Computed values

CuInGeSe<sub>4</sub> (I-4, no. 82) (wavelength: 228) was studied in HSE, where its refractive index n at 228 nm from the HSE06 band structure equals 2.78 and its HSE06 birefringence at 228 nm equals 0.509.